Computed values

Crystal & Space group & Functional & Remark & ΔHf [eV atom⁻¹] \\
\hline
Cu2Sb2S5 & C2/m & mBEEF & doubtful: it includes the strain energy of another functional's geometry & -0.1 \\
Pd6Sn2Si & P-62m & DFT (PBEsol) & - & -0.7 \\
TiPd2Zn3 & P4mm & MACE-MPA-0 (machine-learned potential) & - & -0.4 \\
SrMg5 & P6/mmm & DFT-LDA & - & -0.1 \\
Mg2Cd4SSe5 & No. 1 & SevenNet-0 (machine-learned potential) & - & -0.8 \\
La4AsPTe2 & No. 25 & HSE06 hybrid DFT & - & -1.9 \\
BaMgSi & Pnma & mBEEF & - & -0.4 \\
ordered In0.4Ga0.6P0.8As0.2 & No. 8 & MS-PBEl & doubtful: it includes the strain energy of another functional's geometry & -0.3 \\
ordered In0.25Al0.25Ga0.5P0.5Sb0.5 & No. 1 & HSE06 hybrid DFT & doubtful: it includes the strain energy of another functional's geometry & -0.3 \\
Cu2SiSe3 & Cc & PET-OMAD-S (machine-learned potential) & - & -0.3 \\
Ca4Bi3SbSe8F4 & I4mm & SevenNet-l3i5+D3(BJ) (machine-learned potential) & - & -1.8 \\
Ti2Fe3Pt4 & No. 12 & DFT (PBEsol) & - & -0.5 \\